Computed values

Au6Sb3Te2Se (Cm, monoclinic)
functional: PBEsol
remark: without LO-TO splitting
highest zone-center phonon frequency: 152 cm⁻¹

ordered Mg0.5Cd0.25Zn0.25Te (Amm2, orthorhombic)
functional: r2SCAN+D3(BJ)
mean electron effective mass: 0.17 electron masses

HfZrAg (I4mm, tetragonal)
functional: r2SCAN
resistivity at 300 K: 20.8 μΩ cm

FeCo2PtN (P4/mmm)
functional: rVV10
density of states within about 0.2 eV of the Fermi level: 0.839 states/eV per atom
spin polarisation near the Fermi level: -62.82 %
largest spin moment on one atom: 2.674 μB